Computed values

| Compound | Symmetry | System | Functional | Remark | Result |
|---|---|---|---|---|---|
| dissociation of Ni(cyclo[C(CHCH<sub>3</sub>)CHCHCHCH])* into Ni* and cyclo[C(CHCH<sub>3</sub>)CHCHCHCH]* on the Si-terminated NiSi<sub>2</sub>(111) surface | - | - | rev-vdW-DF2 | - | Ni-C bond length in the transition state (breaking bond) 2.65 angstrom; imaginary frequency of the transition state (magnitude, rigid slab) 40 1/cm; Bader charge on the adsorbate in the transition state (net) -1.20 e; zero-point energy correction to the forward activation energy -0.01 eV |
| MoO<sub>2</sub>Cl<sub>2</sub>* → MoOCl<sub>2</sub>* + O* on Mo(110) precovered with 10.7 Si/nm² | - | simulation cell of 1.12 nm² in the surface plane | optB88-vdW//rev-vdW-DF2 | the same calculation in rev-vdW-DF2 missed its lab check on clean surfaces' barriers; an adsorbed state may be short-lived; the barrier may be too high, as the path starts above the reactants' lowest state; the saddle has no imaginary mode on a rigid slab; the surface itself rearranges | forward activation barrier from the adsorbed reactant 0.61 eV |
| SiO<sub>2</sub> on the {0001} faces of 4H-SiC (structural model 4) | - | O atom (bonded to 2 Si at 1.63 to 1.65 Å with an angle of 131°; 3.0 Å from the defect's centre; 0.9 Å into the amorphous SiO2 from the interface at the Si face (0001) of 4H-SiC) at a regular C-C bond with added H (charge -1; 0.5 Å into the 4H-SiC from the interface at the Si face (0001) of 4H-SiC) in a stack | r2SCAN ΔSCF on HSE06 geometries | atoms' shifts narrowly missed their lab check; one small model of the interface; the named bond stays whole, and another breaks | O 1s core-level shift with respect to the mean binding energy in the interior of a-SiO<sub>2</sub> without the defect -1.27 eV |
| AlOF in the amorphous phase | - | reaction Al* + 3 F* + 3 SiBr4(g) → Al vacancy + AlBr3(g) + 3 SiFBr3(g) at a top Al atom (originally bonded to 4 F and 2 O), for a reconstructed variant of the surface, lateral cell area 1.39 nm² | HSE06-D3(BJ)//r2SCAN+rVV10 | r2SCAN+rVV10 missed its lab check on which materials etch; one site of one small amorphous model | overall reaction energy per atom removed 4.45 eV |
| gaseous AlMeBr2 | - | name: dibromo(methyl)aluminium | ωB97X-D3(BJ) | - | Al–C separation 1.929 angstrom; Al–Br distance (center to ligand) 2.241 angstrom; angle Br-Al-Br 116 deg; Br–Al–C angle 122 deg |
| polar o-phase of Hf<sub>0.5</sub>Zr<sub>0.5</sub>O<sub>2</sub> (space group Pca2_1) doped with V at 12.5% of cation sites and charge-balanced by vacancies on 3.12% of cation sites | - | zero stress, single Zr<sub>14</sub>Hf<sub>13</sub>V<sub>4</sub>O<sub>64</sub> SQS cell, homogeneous polarization switching with polar and spacer layers interchanged | r²SCAN | not checked against measurements | polarization reversal barrier 40.6 meV per formula unit; ΔE between final and initial polarization states, E<sub>final</sub> − E<sub>initial</sub>, with dopants kept on their original sites 35.9 meV per formula unit; ½ΔP on switching, c-axis component 35.2 μC/cm2 |
| alpha-quartz SiO<sub>2</sub> | #154 | complex of a C substitutional on Si and a H interstitial defect, charge 0, spin 1/2, about C1 symmetry, nucleus: O with 1 C at 1.37 Å and 1 Si at 1.65 Å, 1.37 Å from the atom with the most spin | PBEsol on HSE06 geometries | this charge is never the stable one | ¹⁷O Fermi contact term -7.82 MHz; A<sub>dip</sub>(¹⁷O) (A∥ = A<sub>iso</sub> + 2A_dip) -16.3 MHz; ¹⁷O quadrupolar coupling constant C<sub>Q</sub> -8.71 MHz; Voronoi spin population of the atom 0.092 electrons |
| reaction Cu(iPr-amd)* → Cu(CH3CH(CH2)NC(CH3)NCH(CH3)CH3)* + H* on Al-terminated θ-CuAl2(001) | - | iPr-amd: N,N'-diisopropylacetamidinate | rev-vdW-DF2 | - | C-H bond length in the transition state (breaking bond) 1.51 angstrom; imaginary frequency of the transition state (magnitude, rigid slab) 1294 1/cm; Bader charge on the adsorbate in the transition state (net) -2.17 e; zero-point energy correction to the forward activation energy -0.19 eV |